Computed values

the reaction SiH3OC(CH3)(CHC(CH3)(O))* → acac* + SiH3* on Sc/Si-terminated ScSi(010) (axes c < a < b) (acac: acetylacetonate) was studied in RPBE//rev-vdW-DF2 (remark: the program warned about an electronic state; a lower, chelated state may have been missed; it probably has a faster way to split), where its activation energy (E$_a$) relative to the adsorbed reactant state equals 0.12 eV.